Q: What does r²SCAN give for SmYO2S (P3m1)?
A: The electron mass (in the ab plane) is 0.62 m_e and the electron mass (along c) is 0.85 m_e.

Q: What does r²SCAN give for Na2Tl2PtO6 (C2/m)?
A: The electron mass (at 13° from the normal to the ab plane) is 0.53 m_e, the electron mass (at 13° from a) is 0.58 m_e and the electron mass (along b) is 0.61 m_e.

Task: estimate the r²SCAN+rVV10 result for C9H13N3O3 (P-1).
Answer: electron mass (along b) 2.1 m_e

Q: What does r²SCAN give for Li2AlO(BO3) (P21/c)?
A: The electron mass (at 10° from [10−1]) is 0.51 m_e, the electron mass (along b) is 0.60 m_e and the electron mass (at 17° from [101]) is 0.65 m_e.

Q: What does r²SCAN+rVV10 give for C18H16N4O2S (P1)?
A: The electron mass (at 2° from [110]) is 3.6 m_e, the electron mass (at 12° from [1−10]) is 10 m_e and the electron mass (at 2° from the normal to the ab plane) is 35 m_e.

Q: What does r²SCAN give for RaH2SiP4O14 (P-1)?
A: The electron mass (at 24° from b) is 0.46 m_e, the electron mass (at 3° from a) is 0.52 m_e and the electron mass (at 18° from the normal to the ab plane) is 0.58 m_e.

Q: What does r²SCAN+U give for RbEuMnO3 (Cmcm)?
A: The electron mass (along c) is 5.5 m_e and the electron mass (along a) is 20 m_e.

Task: estimate the r²SCAN+rVV10 result for C14H8AgN5 (C2/c).
Answer: electron mass (at 9° from [101]) 0.70 m_e, electron mass (at 10° from [10−1]) 8.4 m_e and electron mass (along b) 43 m_e

Task: estimate the r²SCAN result for Li3Sr3La5O12 (Pm).
Answer: electron mass (along b) 0.74 m_e, electron mass (along a) 0.77 m_e and electron mass (along c) 12 m_e

Q: What does r²SCAN+rVV10 give for C10H7N3 (P-1)?
A: The electron mass (at 13° from the normal to the ab plane) is 3.3 m_e, the electron mass (at 4° from the normal to the ac plane) is 12 m_e and the electron mass (at 5° from a) is 47 m_e.

Task: estimate the r²SCAN+rVV10 result for Cs2CaZn2S4 (C2/m).
Answer: electron mass (along b) 0.24 m_e, electron mass (at 2° from c) 0.60 m_e and electron mass (at 2° from the normal to the bc plane) 0.84 m_e

Task: estimate the r²SCAN result for Cs3AgF6 (I4/mmm).
Answer: electron mass (in the ab plane) 0.70 m_e and electron mass (along c) 8.2 m_e

Q: What does r²SCAN give for Na2CuF5 (Imm2)?
A: The electron mass (along a) is 1.0 m_e and the electron mass (along b) is 42 m_e.

Task: estimate the r²SCAN result for Cs2RbHg2F7 (I4/mmm).
Answer: electron mass (in the ab plane) 0.48 m_e and electron mass (along c) 0.75 m_e

Q: What does r²SCAN give for KSnPS4 (P21/c)?
A: The electron mass (along b) is 0.60 m_e, the electron mass (at 12° from a) is 1.2 m_e and the electron mass (at 12° from the normal to the ab plane) is 1.2 m_e.

Q: What does r²SCAN give for NaAg5F8 (C2)?
A: The electron mass (along b) is 6.8 m_e, the electron mass (at 2° from c) is 10 m_e and the electron mass (at 2° from the normal to the bc plane) is 12 m_e.

Task: estimate the r²SCAN+U+rVV10 result for rokühnite (FeCl2·2H2O).
Answer: electron mass (at 3° from the normal to the ab plane) 5.9 m_e

Q: What does r²SCAN give for K3Sr2NpO6 (C2/m)?
A: The electron mass (along a) is 7.5 m_e and the electron mass (along b) is 17 m_e.

Q: What does r²SCAN+rVV10 give for C16H20NiO10 (P-1)?
A: The electron mass (at 12° from b) is 0.93 m_e and the electron mass (at 14° from the normal to the bc plane) is 1.3 m_e.

Q: What does r²SCAN give for Ac6MoO12 (R-3)?
A: The electron mass (in the ab plane) is 11 m_e and the electron mass (along c) is 6.6 m_e.

Task: estimate the r²SCAN+U result for BaDy2MnO5 (Pnma).
Answer: electron mass (along c) 0.81 m_e and electron mass (along b) 1.1 m_e

Task: estimate the r²SCAN result for La20Cu9O40 (P-1).
Answer: electron mass (at 4° from [110]) 2.9 m_e and electron mass (at 5° from [101]) 4.5 m_e

Q: What does r²SCAN+rVV10 give for C2H8N6NiS2 (P21/c)?
A: The electron mass (at 10° from [10−1]) is 2.9 m_e, the electron mass (at 15° from [101]) is 4.8 m_e and the electron mass (along b) is 9.5 m_e.

Task: estimate the r²SCAN+rVV10 result for C14H12N2O4Pb (P-1).
Answer: electron mass (at 7° from the normal to the ab plane) 2.6 m_e, electron mass (at 21° from [1−10]) 5.9 m_e and electron mass (at 13° from [110]) 12 m_e